## monoclinic HfO2(001) (aminated, bridging NH2: 3.8 nm⁻², bridging OH: 3.8 nm⁻²), reaction N-H* + HfCl4 → N-HfCl3* + HCl, 1.06 nm² supercell
r2SCAN+rVV10 results
remark: not checked against measurements; the slab has a lower form
final-state energy with products adsorbed, relative to reactants at infinite separation: -1.43 eV
ΔEr for non-interacting reactants going to non-interacting products: -0.97 eV
reaction energy for desorption of the gaseous product: 0.46 eV